Computed values

compound, space group, case, theory, atomic volume [A^3/atom]
titanium molybdenum cobalt silicide (Ti3MoCo2Si3), "Amm2, no. 38", biaxially strained by -2% in the (001) plane, MACE-MPA-0 (machine-learned potential), 13
scandium tin nitride (ScSnN2), "P4/mmm, no. 123", -, PET-OMAD-S (machine-learned potential), 12